Simulation summary

[r2SCAN] MgCd2WO6 (R3), +3% shear strain between [0001] and [11-20]: minimum optical phonon frequency ω_min at the Γ point (imaginary modes negative) = 42.74 cm-1, mean electronic dielectric constant ε∞ = 4.904, isotropically averaged refractive index n(λ → ∞) = 2.214
[PBEsol] MgLaCuP2 (P3m1), -2.4% biaxial strain in the (11-20) plane: minimum optical phonon frequency ω_min at the Γ point (imaginary modes negative) = 100.8 cm-1
[r2SCAN+rVV10] Zr8Fe3Ge (P422): density of states within about 0.4 eV of the Fermi energy = 1.101 states/eV per atom, spin polarisation of the electronic states near the Fermi level = -9.85 %, maximum local spin moment = 2.293 Bohr magnetons
[PBEsol+SOC] LaFCl2 (C2/c): computed Eg = 4.38 eV
[HSEsol] WPd2 (Immm), +3% biaxial strain in the (001) plane, other dimensions held: computed Eg = 0.00 eV
[PET-OMAD-S (machine-learned potential)] CdZn5SSe5 (Cm): E_f = -0.66 eV per atom
[mBEEF] AuIn4AlTe8 (P-42m), on the lattice of AgIn4AlTe8: computed direct gap Eg,dir = 0.631 eV
[MS-B86bl] molybdenum disilicide (MoSi2) (P4/mmm) (remark: doubtful): avg. Fermi velocity vF = 6.323 10⁵ m/s